Computed values

Calculations on an O vacancy near the interface of nitrided SiO2 on 4H-SiC(11-20) (layer: amorphous SiO₂, distance from interface 1: 5.3 Å, bonded atoms: 2 Si) with HISS (remark: one site in one model; a metastable level in HSE06; the same calculation in HSE06 missed its lab check) yield an ε(+2/+1) − E_VBM, 4H-SiC of 0.32 eV.